Simulation summary

tetragonal InPd6Zr [P4/mmm, tetragonal] by r2SCAN -> mean atomic volume 16.0 A^3/atom
triclinic ordered CaAs0.25P2.75 [P1, triclinic] by PBEsol -> mean atomic volume 21.0 A^3/atom
Ag2SnSb [R-3m] by WC -> density of states within about 0.2 eV of the Fermi energy 0.377 states/eV per atom, mean Fermi speed 10.39 10⁵ m/s
cubic GaZnPdIr [F-43m, cubic] by r2SCAN -> formation energy -0.49 eV atom⁻¹
monoclinic CdAg2GeSe3S [Cm, monoclinic] by PET-MAD-S 1.6+D3(BJ) (machine-learned potential) -> Voigt–Reuss–Hill shear modulus 12.49 GPa, Hill-averaged Young's modulus 34.64 GPa, frequency of the highest optical mode at Γ in the computed cell 346.2 cm^-1, mixing enthalpy with respect to I-42m Ag2CdGeS4 and I-42m Ag2CdGeSe4 0.714 meV atom⁻¹, polycrystalline Poisson's ratio ν (Hill average) 0.386, longitudinal sound velocity vl (polycrystalline) 3.478 km s⁻¹
tetragonal Mo2CaO4 [I4_1/amd, tetragonal] by PBEsol -> maximum spin magnetic moment on a single atom 1.113 Bohr magnetons
monoclinic AlZn2NaSe3S [Cm, monoclinic] by r2SCAN -> electron effective mass m* 0.19 m_e
cubic Ir3RuSc4 [Im-3m, cubic] by revTPSS (remark: doubtful: it includes the strain energy of another functional's geometry) -> mixing enthalpy with respect to Pm-3m ScIr and Pm-3m ScRu -40.39 meV atom⁻¹
orthorhombic InZr5 [Cmmm, orthorhombic] by PET-OMat-S (machine-learned potential) -> incompressibility 85 GPa
tetragonal TlCd2AgSe4 [I-42m, tetragonal] by PBEsol -> lowest zone-centre optic mode frequency (negative when imaginary) 33.59 cm^-1, mean κ_lat (T = 300 K) 2.826 W/m·K, phonon thermal conductivity perpendicular to the c-axis at room temperature 2.794 W/m·K, c-axis phonon thermal conductivity κph at room temperature 2.888 W/m·K, isotopically pure lattice thermal conductivity κ_pure at room temperature, averaged over x, y and z 2.844 W/m·K
MgSc2Al [Fm-3m] by LDA (remark: without LO-TO splitting) -> highest phonon wavenumber at q = 0 (without LO–TO splitting) 290 cm^-1
ZnBiI [Cmcm] by r2SCAN+D3(BJ) -> crystal density 6.208 g/cm3, mean nearest-neighbour (NN) spacing 2.683 Å, lattice parameter a 4.782 Å, unit cell dimension b 20.96 Å, unit cell dimension c 4.284 Å, mean bond length between the Bi site and its 4 nearest neighbours 2.828 Å